Simulation summary

Al4LaLuNi2 (space group Amm2) by DFT-r2SCAN -> plasma energy ħω_p 3.60 eV, vF,rms 4.36 ×10⁵ m/s, bulk resistivity × electron mean free path 18.2 ×10⁻¹⁶ Ω m², plasma frequency along the direction where it is lowest 2.81 eV, max. plasma freq. 4.24 eV, ρλ product along the best axis 13.0 ×10⁻¹⁶ Ω m²
BaPt2Al5 (space group Immm) by DFT-r2SCAN -> plasma energy ħω_p 4.69 eV, vF,rms 7.73 ×10⁵ m/s, bulk resistivity × electron mean free path 18.7 ×10⁻¹⁶ Ω m², plasma frequency along the direction where it is lowest 3.81 eV, max. plasma freq. 5.72 eV, ρλ product along the best axis 13.0 ×10⁻¹⁶ Ω m²
Co2NiSc3 (space group P4/mmm) by DFT-r2SCAN -> plasma energy ħω_p 4.80 eV, vF,rms 6.19 ×10⁵ m/s, bulk resistivity × electron mean free path 13.6 ×10⁻¹⁶ Ω m², plasma frequency along the direction where it is lowest 4.46 eV, max. plasma freq. 4.96 eV, ρλ product along the best axis 12.5 ×10⁻¹⁶ Ω m²
As3C3Ti4V2 (space group C2/c) by DFT-r2SCAN -> plasma energy ħω_p 2.60 eV, vF,rms 2.52 ×10⁵ m/s, bulk resistivity × electron mean free path 19.6 ×10⁻¹⁶ Ω m², plasma frequency along the direction where it is lowest 2.47 eV, max. plasma freq. 2.78 eV, ρλ product along the best axis 18.2 ×10⁻¹⁶ Ω m²
CO3Ti3 (space group P21/m) by DFT-r2SCAN -> plasma energy ħω_p 2.02 eV, vF,rms 2.60 ×10⁵ m/s, bulk resistivity × electron mean free path 35.2 ×10⁻¹⁶ Ω m², plasma frequency along the direction where it is lowest 1.25 eV, max. plasma freq. 2.91 eV, ρλ product along the best axis 17.8 ×10⁻¹⁶ Ω m²
Ga3ScTi3 (space group P63/m) by DFT-r2SCAN -> plasma energy ħω_p 1.82 eV, vF,rms 2.22 ×10⁵ m/s, bulk resistivity × electron mean free path 38.0 ×10⁻¹⁶ Ω m², plasma frequency along the direction where it is lowest 1.29 eV, max. plasma freq. 2.57 eV, ρλ product along the best axis 20.7 ×10⁻¹⁶ Ω m²
copper dialuminide (space group I4/mmm) by DFT-r2SCAN -> plasma energy ħω_p 10.07 eV, vF,rms 12.8 ×10⁵ m/s, bulk resistivity × electron mean free path 6.43 ×10⁻¹⁶ Ω m², plasma frequency along the direction where it is lowest 9.87 eV, max. plasma freq. 10.45 eV, ρλ product along the best axis 5.84 ×10⁻¹⁶ Ω m²
Au3GaSr2Zn4 (space group P-4m2) by DFT-r2SCAN -> plasma energy ħω_p 5.02 eV, vF,rms 6.89 ×10⁵ m/s, bulk resistivity × electron mean free path 14.6 ×10⁻¹⁶ Ω m², plasma frequency along the direction where it is lowest 3.45 eV, max. plasma freq. 5.65 eV, ρλ product along the best axis 11.5 ×10⁻¹⁶ Ω m²
Al3Nb2Zn (space group P63/mmc) by DFT-r2SCAN -> plasma energy ħω_p 3.67 eV, vF,rms 5.48 ×10⁵ m/s, bulk resistivity × electron mean free path 20.7 ×10⁻¹⁶ Ω m², plasma frequency along the direction where it is lowest 3.48 eV, max. plasma freq. 4.02 eV, ρλ product along the best axis 18.1 ×10⁻¹⁶ Ω m²
Al4La2NiPt3 (space group P-4m2) by DFT-r2SCAN -> plasma energy ħω_p 4.14 eV, vF,rms 4.10 ×10⁵ m/s, bulk resistivity × electron mean free path 12.7 ×10⁻¹⁶ Ω m², plasma frequency along the direction where it is lowest 2.58 eV, max. plasma freq. 4.74 eV, ρλ product along the best axis 9.66 ×10⁻¹⁶ Ω m²
BiCa2In8 (space group P4/mmm) by DFT-r2SCAN -> plasma energy ħω_p 5.21 eV, vF,rms 7.67 ×10⁵ m/s, bulk resistivity × electron mean free path 14.8 ×10⁻¹⁶ Ω m², plasma frequency along the direction where it is lowest 5.06 eV, max. plasma freq. 5.51 eV, ρλ product along the best axis 13.1 ×10⁻¹⁶ Ω m²
AgPd5Si (space group P4/mmm) by DFT-r2SCAN -> plasma energy ħω_p 5.28 eV, vF,rms 7.10 ×10⁵ m/s, bulk resistivity × electron mean free path 13.2 ×10⁻¹⁶ Ω m², plasma frequency along the direction where it is lowest 4.60 eV, max. plasma freq. 5.58 eV, ρλ product along the best axis 12.1 ×10⁻¹⁶ Ω m²